InGaZnO₄ in P2/m, No. 10, gallium vacancy next to a tungsten dopant on an indium site, Ga and Zn ordered in rows, charge -1, spin 1/2, on the In site with 6 O at a mean 2.19 Å, about C1 symmetry, nucleus: Zn with 4 O at 1.96 to 2.01 Å, 3.62 Å from the atom with the most spin / PBEsol on HSE06 geometries (remark: sensitive to the k-mesh; the isotropic part lacks core polarization) / isotropic hyperfine coupling constant of ⁶⁷Zn: 3.46 MHz / axial hyperfine parameter b(⁶⁷Zn) (where A∥ = a + 2b): 0.29 MHz